Calculated properties

hexagonal Pr$_7$Pt$_3$ in P6$_3$mc, #186; r2SCAN; projected density of states (PDOS) of platinum d orbitals at E$_F$ 0.15 per eV per Pt atom
cubic Laves phase PrPt$_2$; r2SCAN; projected density of states (PDOS) of platinum d orbitals at E$_F$ 0.15 per eV per Pt atom